Relaxed structures from a DFT study of a Si vacancy near the interface of SiO2 on relaxed Si0.5Ge0.5(001)

They can include metastable forms and reference structures, such as a clean host or a free molecule. Learned potentials proposed many of the starting structures, and made any amorphous part.

A periodic cell (Ge47H4O72Si88, charge -1, net moment 1 μB), relaxed in HSE06:
211
Lattice="11.1006 0 0 0 11.1006 0 0.0499 0.6202 30.3851" pbc="T T T"
O 8.395 3.698 0.022
O 10.953 0.392 0.344
O 9.92 5.685 0.434
O 5.439 9.066 0.413
Ge 6.604 1.101 0.476
O 3.542 10.835 0.508
Ge 1.512 7.269 0.596
Si 4.468 4.737 0.741
Si 0.951 1.526 0.768
Si 9.951 10.288 0.847
Si 6.429 6.099 1.047
Si 9.21 4.458 1.274
Si 2.714 0.357 1.816
Ge 5.625 2.921 1.817
Si 5.856 8.276 1.807
Si 8.224 0.185 2.026
Si 2.746 5.758 1.979
Ge 10.985 3.106 2.131
Ge 0.052 8.596 2.057
Si 7.235 4.498 2.84
Ge 9.556 7.007 3.137
Ge 4.168 7.256 3.231
Ge 4.161 1.624 3.256
Si 7.018 9.759 3.323
Si 1.532 9.974 3.294
Ge 9.606 1.604 3.435
Si 1.425 4.413 3.407
Ge 5.689 5.75 4.495
Ge 5.569 0.133 4.614
Ge 0.058 0.186 4.692
Si 2.844 3.031 4.692
Si 8.326 3.165 4.667
Ge 11.097 5.85 4.683
Si 8.469 8.51 4.689
Si 2.857 8.633 4.705
Ge 6.987 1.639 5.986
Si 4.252 4.414 5.999
Ge 7.037 7.14 6.028
Ge 1.468 1.624 6.072
Si 9.742 4.429 6.078
Ge 1.48 7.191 6.061
Si 9.751 9.923 6.079
Si 4.195 9.956 6.099
Si 8.38 0.229 7.398
Ge 0.052 3.047 7.446
Ge 5.595 3.026 7.433
Si 2.861 5.76 7.403
Ge 5.621 8.57 7.432
Si 2.816 0.199 7.47
Si 8.36 5.743 7.463
Ge 0.067 8.589 7.482
Ge 4.175 1.624 8.845
Ge 9.741 1.612 8.827
Si 1.488 4.403 8.81
Si 7.017 4.372 8.847
Ge 4.192 7.165 8.824
Ge 9.72 7.163 8.846
Si 7.025 9.964 8.802
Si 1.475 9.943 8.877
Si 2.821 3.048 10.221
Si 8.391 3.018 10.223
Ge 0.046 5.727 10.212
Ge 5.59 5.742 10.22
Si 2.838 8.562 10.239
Si 8.348 8.597 10.205
Ge 5.615 11.306 10.222
Ge 0.055 0.209 10.251
Ge 7.037 1.629 11.634
Ge 1.481 1.651 11.647
Si 4.171 4.397 11.616
Si 9.736 4.365 11.624
Ge 1.464 7.122 11.614
Ge 6.992 7.174 11.615
Si 4.206 9.933 11.607
Si 9.709 9.93 11.589
Ge 11.093 8.53 12.938
Ge 5.623 3.094 13
Si 2.794 5.693 13.037
Si 8.35 5.73 12.975
Ge 5.563 8.56 13.043
Si 2.872 11.306 12.983
Si 8.393 11.287 13.007
Ge 0.056 3.059 13.068
Si 1.415 9.921 14.227
Ge 4.282 1.63 14.376
Ge 9.727 1.62 14.423
Si 6.968 4.491 14.449
Ge 4.087 7.139 14.429
Ge 9.734 7.062 14.375
Si 7.056 9.895 14.375
Si 1.472 4.374 14.528
Si 8.408 8.515 15.741
Si 2.624 8.557 15.705
Ge 0.101 11.255 15.722
Si 2.839 2.908 15.844
Si 8.336 3.07 15.757
Ge 5.739 11.293 15.768
Ge 0.067 5.795 15.935
Ge 5.537 5.871 15.906
Ge 3.769 10.3 16.809
Si 2.029 0.887 16.921
Si 10.207 9.467 16.937
Si 7.146 1.614 17.131
Si 0.834 7.8 17.102
Si 4.231 4.295 17.193
Si 6.969 7.349 17.219
Ge 9.829 4.195 17.279
H 10.814 3.121 17.763
O 8.341 0.989 18.101
O 7.655 6.24 18.184
O 3.288 5.103 18.319
O 6.376 8.481 18.266
H 3.956 9.924 18.274
Si 5.485 2.669 18.367
O 9.813 9.931 18.476
O 1.837 0.77 18.584
O 4.332 1.567 18.761
O 1.025 7.674 18.761
Si 8.789 5.468 19.027
Si 8.898 11.046 19.201
Si 2.901 1.566 19.509
O 0.877 5.188 19.457
O 2.248 3.022 19.569
Si 2.367 4.601 19.553
O 9.823 6.587 19.604
O 6.106 3.144 19.788
Si 0.32 6.664 19.815
Si 6.536 9.102 19.751
O 7.589 10.32 19.825
O 9.797 0.706 20.337
O 8.069 4.775 20.313
O 5.089 9.631 20.285
Si 6.639 4.227 20.838
O 7.018 7.965 20.816
O 5.531 5.399 20.929
O 3.167 1.054 21.003
O 2.954 5.019 20.987
O 3.851 7.439 21.045
O 0.645 7.013 21.354
Si 4.143 5.929 21.543
Si 4.284 8.924 21.509
Si 10.41 11.453 21.804
O 2.994 9.762 21.968
O 9.962 9.928 22.038
O 0.917 11.485 22.003
O 6.813 3.475 22.246
Si 2.51 11.297 22.193
Si 6.793 7.976 22.423
O 5.371 8.72 22.712
O 9.774 1.313 22.928
O 6.828 6.483 23.014
Si 0.489 6.852 22.952
O 4.112 5.836 23.154
O 7.946 8.772 23.165
Si 9.493 9.103 23.327
O 11.044 5.42 23.454
O 10.484 7.872 23.49
O 3.06 0.652 23.643
O 1.903 7.123 23.675
Si 6.495 3.064 23.771
O 5.146 2.202 23.899
Si 9.262 1.97 24.312
O 7.661 2.089 24.291
O 9.895 3.421 24.441
Si 3.146 6.347 24.352
Si 7.094 5.915 24.51
O 6.424 4.442 24.635
Si 4.008 1.408 24.725
Si 10.083 4.983 24.683
O 8.682 5.777 24.669
O 9.53 9.927 24.672
O 2.672 5.07 25.2
O 3.92 7.37 25.318
O 3.107 2.509 25.468
O 9.684 1.157 25.639
O 6.499 6.98 25.573
Si 10.075 10.723 25.922
O 4.636 11.526 25.86
O 0.582 10.565 26.019
O 10.72 5.24 26.138
Si 3.064 3.911 26.247
Si 5.174 7.564 26.323
O 5.238 9.128 26.723
O 4.455 4.229 26.995
Si 4.452 10.495 27.118
O 9.414 10.116 27.262
O 2.862 10.225 27.265
O 1.953 3.817 27.381
Si 1.385 10.82 27.408
O 1.328 1.299 27.678
Si 10.399 4.921 27.692
O 4.994 6.702 27.672
O 10.652 3.341 28.02
O 8.875 5.361 28.03
Si 1.069 2.783 28.231
Si 5.001 5.166 28.194
O 6.483 4.617 28.529
O 0.291 5.788 28.628
Si 10.116 9.605 28.631
O 0.584 10.049 28.577
O 4.95 11.049 28.564
O 10.095 8.013 28.818
Si 7.797 5.24 29.233
O 4.106 5.111 29.532
H 7.359 2.151 29.577
Si 10.961 6.935 29.699
O 1.531 2.828 29.767
O 9.348 10.308 29.85
O 7.318 6.616 29.982
H 2.583 8.715 30.197
Si 5.048 11.143 30.213

A periodic cell (Ge94H8O144Si177, charge +1, net moment 1 μB), relaxed in HSE06:
423
Lattice="11.1006 11.1006 0 -11.1006 11.1006 0 0.0499 0.6202 30.3851" pbc="T T T"
O -0.633 5.511 0.156
O -0.703 16.619 0.221
O -0.184 0.332 0.338
O -5.762 9.137 0.397
O -7.589 10.915 0.446
O -0.126 11.452 0.381
Ge 1.686 7.312 0.5
O 5.382 9.129 0.461
O 3.547 10.931 0.487
Ge -4.492 12.211 0.512
Ge 6.646 12.224 0.544
Ge 1.662 18.381 0.518
Si -4.489 6.271 0.746
Si 4.694 15.855 0.721
Si 0.929 1.442 0.78
Si 4.681 4.76 0.785
Si 9.904 10.24 0.818
Si -1.166 10.283 0.847
Si -1.579 4.432 0.911
Si 0.925 12.586 0.895
Si -4.469 17.308 0.92
Si -1.589 15.5 0.988
Si -5.272 8.261 1.693
Si 5.874 8.277 1.778
Si -8.441 11.381 1.796
Si 2.726 11.432 1.843
Si 2.826 5.725 1.921
Ge 0.094 8.544 1.948
Ge -5.506 13.953 1.946
Ge 5.637 14.009 1.926
Si 2.844 16.802 1.893
Ge 0.066 19.618 1.942
Ge -0.134 3.012 2.106
Si 8.232 11.244 2.071
Si -2.913 11.267 2.076
Si -2.902 5.639 2.322
Ge -0.213 14.104 2.297
Si -2.907 16.563 2.529
Ge -6.877 7.164 3.226
Ge 4.223 7.167 3.243
Si 1.432 4.358 3.317
Si -4.142 9.696 3.266
Si 6.995 9.729 3.335
Si -9.593 9.866 3.289
Si 1.516 9.909 3.282
Ge -7.053 12.649 3.27
Ge 4.136 12.693 3.314
Ge -1.384 7.168 3.365
Si 1.463 15.468 3.351
Ge -1.387 18.226 3.398
Ge 9.594 12.663 3.469
Si 6.946 15.255 3.544
Ge -1.704 12.685 3.64
Si -4.172 14.985 3.724
Ge -5.547 11.207 4.569
Si 2.771 2.985 4.713
Ge 0.025 5.708 4.723
Si 2.849 8.547 4.723
Si -8.205 8.567 4.681
Ge -11.056 11.217 4.691
Ge 0.029 11.233 4.739
Ge 5.548 11.18 4.656
Si 2.804 14.092 4.737
Ge 5.524 16.777 4.725
Ge 5.532 5.645 4.758
Si -2.746 8.526 4.764
Si 8.376 8.512 4.796
Ge 0.1 16.858 4.753
Si -2.772 2.916 4.931
Ge -3.987 12.841 5.662
Ge 1.43 1.557 6.096
Si 4.095 4.346 6.13
Ge -4.102 7.071 6.104
Ge 1.452 7.131 6.087
Si -6.894 9.922 6.096
Si -1.381 9.89 6.12
Si 4.168 9.892 6.122
Si 9.742 9.888 6.134
Ge 1.448 12.668 6.113
Si 4.134 15.448 6.145
Si -1.292 15.5 6.145
Ge -4.098 18.164 6.121
Ge 1.53 18.277 6.115
Si -1.37 4.348 6.159
Ge 6.942 12.557 6.166
Si -2.723 11.376 7.356
Ge -5.452 14.097 7.378
Ge 0.042 2.971 7.513
Si -2.747 5.691 7.523
Si 2.769 5.716 7.52
Ge -5.497 8.549 7.467
Ge 0.036 8.533 7.518
Ge 5.585 8.522 7.49
Si 2.808 11.245 7.508
Si 8.368 11.21 7.531
Si -8.277 11.256 7.475
Ge 0.067 14.1 7.509
Ge 5.559 14.06 7.508
Si -2.713 16.791 7.507
Si 2.81 16.822 7.522
Ge 0.067 19.646 7.513
Si -4.089 9.98 8.78
Ge -6.878 12.668 8.822
Si -4.102 4.314 8.891
Si 1.438 4.338 8.892
Ge -6.912 7.139 8.878
Ge -1.396 7.117 8.898
Ge 4.159 7.119 8.878
Si -9.621 9.905 8.899
Si 1.453 9.892 8.899
Si 7 9.867 8.894
Ge -1.376 12.687 8.856
Ge 4.149 12.664 8.912
Ge 9.721 12.654 8.895
Si -4.076 15.422 8.86
Si 1.464 15.462 8.904
Ge -1.364 18.224 8.897
Si -2.766 8.593 10.208
Si -8.252 14.098 10.23
Ge -5.517 16.791 10.243
Si -2.732 2.965 10.276
Ge 0.016 5.679 10.281
Si -8.277 8.526 10.281
Si 2.807 8.518 10.287
Ge -5.481 11.27 10.253
Ge 0.041 11.266 10.276
Ge 5.603 11.252 10.281
Si -2.726 14.073 10.264
Si 2.81 14.099 10.287
Ge 0.027 16.782 10.284
Ge 5.586 16.805 10.258
Si -2.761 19.624 10.274
Ge 0.062 22.36 10.29
Ge -4.115 7.153 11.629
Si -6.899 9.899 11.63
Si -1.407 9.898 11.615
Si 4.183 9.887 11.646
Si -6.928 15.45 11.642
Si -1.392 20.987 11.626
Si -1.392 4.318 11.671
Ge 1.447 7.075 11.662
Ge -9.605 12.704 11.664
Ge -4.072 12.686 11.679
Ge 1.456 12.707 11.687
Ge 7.022 12.68 11.689
Si -1.387 15.419 11.671
Si 4.17 15.461 11.657
Ge -4.118 18.206 11.661
Ge 1.462 18.182 11.661
Si -2.767 5.702 13.003
Ge -0.028 8.493 12.972
Si 8.393 11.243 13.048
Si -8.222 11.272 13.012
Si 2.858 11.27 13.016
Ge -5.485 14.155 13.041
Ge 5.613 14.159 13.047
Si -2.765 16.776 13.025
Ge -0.014 19.589 12.979
Ge 0.057 3.012 13.088
Si 2.794 5.647 13.07
Ge -5.548 8.524 13.066
Ge 5.546 8.511 13.069
Si -2.711 11.248 13.051
Ge 0.037 14.113 13.11
Si 2.795 16.754 13.081
Si 1.402 9.891 14.248
Si 1.418 20.991 14.245
Ge -1.383 7.019 14.406
Si -4.054 9.847 14.402
Si 7.045 9.846 14.395
Ge -6.822 12.688 14.415
Ge 4.267 12.691 14.411
Ge -1.376 18.115 14.406
Si 1.469 4.324 14.549
Si -4.142 4.466 14.484
Ge 4.078 7.102 14.46
Ge -1.384 12.682 14.473
Ge 9.73 12.681 14.457
Si -4.145 15.55 14.493
Ge 4.085 18.211 14.461
Si 1.465 15.429 14.556
Si 2.616 8.533 15.718
Si 2.624 19.637 15.725
Ge 0.11 22.315 15.747
Si -2.714 8.465 15.774
Ge -5.366 11.245 15.798
Ge 0.102 11.215 15.758
Ge 5.726 11.245 15.79
Si -2.772 14.141 15.801
Si 8.335 14.145 15.784
Si -2.709 19.569 15.761
Ge 5.528 5.839 15.942
Si -8.259 13.972 15.876
Si 2.838 13.974 15.88
Ge 5.532 16.949 15.948
Ge 0.055 5.742 15.952
Ge 0.057 16.845 15.962
Ge 3.758 10.265 16.843
Si -0.908 9.419 16.947
Ge -7.334 10.266 16.85
Si -0.903 20.522 16.939
Si -9.068 11.956 16.953
Si 2.028 11.959 16.958
Si 0.823 7.76 17.086
Si 7.136 12.678 17.141
Si 0.827 18.863 17.095
Si -3.958 12.671 17.154
Si -6.867 15.36 17.224
Si 4.229 15.368 17.224
Ge -1.268 4.151 17.318
Si -4.138 7.311 17.28
Si 6.959 7.316 17.251
Ge -1.271 15.257 17.325
H -0.278 3.073 17.778
H -0.283 14.181 17.794
O 8.349 12.049 18.08
O -2.732 12.054 18.083
O -3.447 6.178 18.21
O -3.441 17.303 18.195
O 3.292 5.074 18.338
O -4.708 8.433 18.342
O 6.368 8.447 18.294
H -7.142 9.88 18.311
H 3.946 9.876 18.303
O 3.286 16.187 18.334
Si -5.613 13.731 18.395
Si 5.486 13.74 18.395
O -1.31 9.867 18.483
O -1.302 20.979 18.473
O -9.269 11.851 18.61
O 1.834 11.857 18.616
O 1.035 7.654 18.734
O 1.037 18.761 18.745
O -6.775 12.643 18.797
O 4.328 12.647 18.797
Si -2.299 5.435 19.064
Si -2.303 16.555 19.058
Si -2.196 11.013 19.199
Si 8.895 11.009 19.191
O 0.878 5.175 19.459
Si -8.21 12.648 19.542
Si 2.894 12.656 19.545
O 0.887 16.29 19.493
O 2.244 3.006 19.595
Si 2.365 4.583 19.576
O -1.268 6.573 19.606
O 2.25 14.117 19.594
Si 2.375 15.696 19.583
O -1.268 17.684 19.607
Si 0.332 6.659 19.801
Si -4.552 9.098 19.812
Si 6.534 9.082 19.775
O -3.526 10.339 19.83
O 7.579 10.307 19.82
O -4.965 14.224 19.793
O 6.134 14.227 19.796
Si 0.331 17.773 19.818
O -6.008 9.61 20.332
O 5.09 9.614 20.309
O -1.271 11.762 20.314
O 9.808 11.765 20.313
O -3.024 15.873 20.345
O -3.005 4.743 20.357
O 7.035 7.957 20.843
Si -4.46 15.318 20.848
O -4.025 8.018 20.914
Si 6.654 15.301 20.862
O -5.578 16.481 20.918
O 5.561 16.486 20.945
O 2.947 5.018 21.006
O -7.955 12.13 21.033
O 3.148 12.144 21.039
O 2.98 16.12 21.006
O 3.868 7.432 21.095
O 3.898 18.525 21.152
O 0.694 7.058 21.317
O 0.667 18.184 21.338
Si 4.149 5.913 21.562
Si -6.795 8.925 21.581
Si 4.302 8.918 21.55
Si 4.18 16.999 21.59
Si -0.698 11.396 21.792
Si 10.389 11.397 21.787
O -8.103 9.745 22.021
O 3.013 9.751 22.019
O -1.16 9.871 22.019
O -10.21 11.441 22.021
O 0.903 11.436 22.038
O -1.16 20.968 22.008
Si -8.617 11.273 22.22
Si 2.5 11.278 22.228
O 6.786 14.546 22.272
O -4.305 14.571 22.259
Si 6.81 7.954 22.449
Si -4.276 8.03 22.518
O 5.406 8.731 22.743
O -5.698 8.781 22.785
Si 0.496 6.813 22.896
O -1.382 12.349 22.892
O 9.707 12.34 22.895
Si 0.51 17.948 22.924
O -4.308 17.554 23.027
O -4.283 6.519 23.069
O 4.127 5.799 23.173
O 7.994 8.675 23.218
O 4.147 16.836 23.197
O -0.109 5.361 23.258
O -3.126 8.792 23.317
O -0.13 16.514 23.296
Si -1.572 20.174 23.337
Si -1.555 9.082 23.357
O -0.605 7.815 23.472
O -0.519 19.001 23.549
O 1.882 7.021 23.691
O -8.089 11.757 23.669
O 3.036 11.754 23.677
O 1.923 18.104 23.675
Si -4.635 14.147 23.775
Si 6.469 14.151 23.802
O -6.017 13.338 23.899
O 5.072 13.373 23.971
Si -1.909 13.046 24.242
O -1.353 3.415 24.273
Si 9.189 13.03 24.255
O -3.514 13.105 24.266
O 7.583 13.094 24.288
O -1.346 14.53 24.265
Si 3.157 6.306 24.366
Si 3.17 17.37 24.375
Si -1.032 4.947 24.519
Si -3.978 5.92 24.543
Si -1.055 16.065 24.542
Si -4.012 17.004 24.522
O -1.547 21.061 24.646
O -2.38 5.817 24.675
O -1.329 9.928 24.674
Si -7.112 12.495 24.729
O -4.641 15.514 24.661
O 6.494 15.531 24.663
O -2.415 16.918 24.68
Si 3.971 12.504 24.768
O 2.757 5.028 25.251
O 3.903 7.373 25.317
O 2.714 16.119 25.276
O 3.932 18.441 25.305
O -4.586 6.954 25.639
O -1.438 12.307 25.598
O 9.688 12.298 25.609
O 3.04 13.54 25.579
O -7.99 13.557 25.556
O -4.623 18.054 25.599
O -6.442 11.482 25.818
O -0.23 5.122 25.903
Si -0.949 10.812 25.922
Si 10.085 10.765 25.893
O 4.639 11.504 25.871
O -0.283 16.227 25.946
O 0.592 21.715 26.024
O 0.655 10.792 26.125
Si 3.153 3.877 26.295
Si -5.94 7.536 26.337
Si 5.149 7.55 26.332
Si 3.12 14.964 26.317
O -5.899 9.095 26.773
O 5.215 9.107 26.774
O 4.574 15.233 26.962
O -6.528 15.26 27.012
Si -6.648 10.498 27.1
Si 4.472 10.502 27.147
O 9.421 10.151 27.236
O -1.639 10.193 27.251
O -8.24 10.286 27.299
O 2.886 10.277 27.385
Si -9.718 10.884 27.411
O 2.11 3.841 27.5
Si -0.509 5.045 27.48
Si 1.436 10.934 27.531
Si -0.54 16.105 27.524
O 2.136 14.953 27.577
O 4.955 6.673 27.681
O -9.802 12.461 27.691
O 4.936 17.751 27.672
O -2.012 5.55 27.826
O -2.035 16.603 27.91
O -0.331 3.522 28.042
O 1.44 12.479 27.951
O -0.327 14.571 28.043
Si 5.138 16.205 28.116
O 0.547 6.056 28.191
Si -5.971 16.237 28.163
Si 1.128 2.842 28.27
O 6.688 15.776 28.268
O 0.523 17.081 28.267
Si 1.152 13.99 28.393
O -4.433 15.787 28.364
O -6.125 11.108 28.528
Si -0.973 9.68 28.628
O 5.02 11.087 28.577
Si -0.98 20.742 28.599
O 0.578 21.221 28.591
O 0.592 10.127 28.651
O -0.939 8.089 28.828
O -0.929 19.151 28.803
Si -3.142 5.372 28.961
Si -3.142 16.431 29.069
Si 0.149 7.029 29.42
O 4.401 16.039 29.548
Si 0.118 18.092 29.463
O 4.386 5.004 29.598
O -3.677 6.763 29.644
H -3.72 13.373 29.672
H 7.414 13.363 29.69
O 1.524 2.813 29.828
O 9.296 10.283 29.825
O -3.633 17.8 29.829
O -1.791 10.347 29.851
O 1.427 14.092 29.984
O -2.523 4.426 30.14
Si -6.085 11.209 30.164
Si 5.059 11.204 30.214
O -2.511 15.455 30.22
H 2.773 8.93 30.379
H 2.733 20 30.364
